Simulation summary

vdW-DF3-opt2 run on MgY2Ga2 in P4/mbm, (100) surface, 7.3 Å film (remark: doubtful: it includes the strain energy of another functional's geometry) finished: surface energy = 1.48 J/m²
DFT-PBEsol run on RbInP in C2/m finished: calculated band gap = 0.61 eV
PET-MAD-S 1.6 (machine-learned potential) run on PtBiS in P213, cubic finished: longitudinal speed of sound in a polycrystal = 3.513 km/s, transverse speed of sound in a polycrystal = 1.714 km/s, elastic Debye temperature = 206.3 K
DFT-r2SCAN run on Cs2FeH4 in I4/mmm, tetragonal (remark: doubtful) finished: energy of formation = 0.04 eV per atom
DFT-PBEsol run on Co3PtPd2, film, in (100) orientation,, thickness t ≈ 11 Å (ordered-cell indices) finished: work function = 4.91 eV
DFT-HSE06 run on MgGeP2 in I-42d, Pb substituting for Ge, 12.5% Pb finished: lattice constant a = 5.785 Å, lattice constant c = 10.76 Å, mean distance from the doped site to its 4 nearest neighbours = 2.570 Å, change in volume per atom = 2.211 %
WC run on LaSbO4 in C2/c, monoclinic, P_O defect (4-fold site), substitution level 1/16 finished: net spin moment of the cell = 1 μB, largest spin moment on one atom = 0.493 μB
DFT-r2SCAN run on PtSnTe in Pca21 finished: lattice constant a = 6.541 Å, lattice constant b = 6.569 Å, lattice constant c = 6.526 Å, density = 10.46 g/cm³, mean distance to the nearest neighbour = 2.696 Å, shortest distance between two atoms = 2.679 Å
SCAN run on KNaTa2O6 in Fm-3m, cubic, Sr_K defect, substitution level 1/4 finished: calculated widest gap near the Fermi level = 2.755 eV, calculated gap between filled and empty levels = 0.000 eV
DFT-PBEsol run on MoCr4(100) in I4/m, tetragonal, 6.5 Å thick finished: density of states within about 0.2 eV of the Fermi level = 1.269 states/eV per atom
DFT-r2SCAN run on SrZn3Ga in I4mm, tetragonal, Ge_Ga defect, substitution level 1/5 finished: density of states within about 0.4 eV of the Fermi level = 0.384 states/eV per atom
DFT (LDA) run on MgInAl in I4mm, neutral Mg-on-Al antisite, 27-atom cell finished: density of states within about 0.4 eV of the Fermi level = 0.426 states/eV per atom
EAM (force field) run on Ti2TaW2Mo4(100) in C2/m, monoclinic, 19.1 Å thick finished: surface energy = 2.20 J/m²
DFT-HSE06 run on MgHf2C in R3m, rhombohedral, B_C defect, substitution level 1/7 finished: substitution energy = 1.13 eV
DFT-HSE06 run on MgCd3Se3Te in P3m1, Cl substituting for Se (site 3 of 3), 1 in 12 (remark: doubtful: it includes the strain energy of another functional's geometry) finished: substitution energy = 0.91 eV
DFT-PBEsol run on PdAuIn4 in P4/mmm, neutral Pd-on-Au antisite, 24-atom cell finished: density of states within about 0.4 eV of the Fermi level = 0.378 states/eV per atom
SevenNet-0 (machine-learned potential) run on rock-salt InAs in Fm-3m, Pd substituting for In, 1 in 16 finished: substitution energy = -0.22 eV
PBE0 run on Na2Li4W3O12 in P-1, triclinic (remark: doubtful: it includes the strain energy of another functional's geometry) finished: energy of mixing from Li2WO4 and Na2WO4 in the R-3 structure = 11.87 meV/atom
vdW-DF3-opt1 run on TiTaC in R3m, rhombohedral, Mo_Ta defect (site 1 of 2), substitution level 1/8 finished: density of states within about 0.4 eV of the Fermi level = 0.699 states/eV per atom
DFT-PBEsol run on CsClF6 in R-3m, rhombohedral, S_Cl defect, substitution level 1/4 finished: net spin moment of the cell = 1 μB, largest spin moment on one atom = 0.099 μB
r2SCAN+D3(BJ) run on ScNbB3(001) in Cmcm, orthorhombic, 9.3 Å thick (remark: doubtful: it includes the strain energy of another functional's geometry) finished: surface energy = 3.72 J/m²
DFT-HSE06 run on BaAuNiF6 in C2, monoclinic finished: net moment = 0.11 μB per atom
DFT-HSE06 run on Ba4BiSe2 in I41/amd, tetragonal, La_Ba defect, substitution level 1/16 finished: substitution energy = 0.67 eV
DFT-HSE06 run on Na2Fe2OSe2(100) in I4/mmm, tetragonal, 8.0 Å thick finished: largest spin moment on one atom = 3.492 μB
DFT-r2SCAN run on antiperovskite Sr3NBi, Si_N defect, substitution level 1/7 finished: lattice constant a = 5.314 Å, mean distance from the doped site to its 6 nearest neighbours = 2.890 Å, change in volume per atom = 5.328 %
PET-MAD-S 1.6 (machine-learned potential) run on Tl5Se2I in I4/mcm, tetragonal, neutral v_Tl defect (6-fold site), 32-atom supercell, elemental reference states finished: defect formation energy = 0.88 eV
DFT-HSE06 run on Pt5Cu4 in I4/mmm, (100) surface, 4.0 Å film finished: calculated band gap = 0.00 eV
r2SCAN+SOC run on LaRh4Ge2 in P42/mnm (remark: doubtful: it includes the strain energy of another functional's geometry) finished: energy of formation = -0.72 eV per atom
DFT-r2SCAN run on HfTa5Mn6 in Cmmm, orthorhombic finished: density of states within about 0.4 eV of the Fermi level = 0.482 states/eV per atom
PET-OMAD-S+D3(BJ) (machine-learned potential) run on Zn3V2O8 in R-3m, rhombohedral finished: volume = 10.8 Å³ per atom
DFT-r2SCAN run on Ni5Zn2As(100) in I4/mmm, tetragonal, 5.4 Å thick finished: density of states within about 0.2 eV of the Fermi level = 0.887 states/eV per atom
DFT-HSE06 run on trigonal Li2ZrF6(11-20), 10.0 Å thick finished: calculated band gap = 8.08 eV